Computed values

formula & space group & theory & formation energy [eV atom⁻¹] \\
\hline
TiNbHfN3 & P312 & BEEF-vdW & -1.19 \\